Computed values

Within MACE-MPA-0 (machine-learned potential), SrCaPtAl (11-20) (R3m, No. 160) (10.8 Å film) is found to have a surface energy per unit area of 0.6 J/m^2.
Within DFT (r2SCAN), the (100) surface of Pt8Ge (I4/mmm) (8.3 Å film) is found to have a surface energy per unit area of 1.6 J/m^2.
Within MACE-MPA-0 (machine-learned potential), scheelite-type gadolinium vanadate (001) (11.3 Å film) is found to have a surface energy per unit area of 0.7 J/m^2.
AgAl (100) (P4/mmm, No. 123) (12.8 Å film) was studied in hybrid DFT (HSE06) (remark: doubtful: it includes the strain energy of another functional's geometry), where its surface energy per unit area equals 0.9 J/m^2.
Zr4CN (110) (I4_1md, No. 109) (8.1 Å film) was studied in DFT (PBEsol), where its surface energy per unit area equals 2.5 J/m^2.
Al2AsSb (010) (Amm2, No. 38) (8.1 Å film) was studied in hybrid DFT (HSE06) (remark: doubtful: it includes the strain energy of another functional's geometry), where its surface energy per unit area equals 0.5 J/m^2.
Within DFT (PBEsol), IrCo7Ni2 (110) (C2/m, No. 12) (9.8 Å film) is found to have a surface energy per unit area of 3.0 J/m^2.
Within r2SCAN+rVV10, the (001) surface of Nb3Al2C (P4132) (5.3 Å film) is found to have a surface energy per unit area of 3.0 J/m^2.
A (110) slab of PZO (PbZrO3) (P2_1/c, No. 14) (8.7 Å film) was studied in MS-PBEl (remark: doubtful: it includes the strain energy of another functional's geometry), where its surface energy per unit area equals 0.6 J/m^2.
Within MEAM (force field), Fe2CoNi4 (110) (I4/mmm, No. 139) (5.2 Å film) is found to have a surface energy per unit area of 2.1 J/m^2.
A (11-20) slab of nickel monoaluminide (NiAl) (P3m1, No. 156) (4.1 Å film) was studied in DFT (r2SCAN) (remark: doubtful: it includes the strain energy of another functional's geometry), where its surface energy per unit area equals 1.8 J/m^2.
Hf4TiC2N3 (010) (Immm, No. 71) (9.0 Å film) was studied in SevenNet-l3i5 (machine-learned potential), where its surface energy per unit area equals 1.5 J/m^2.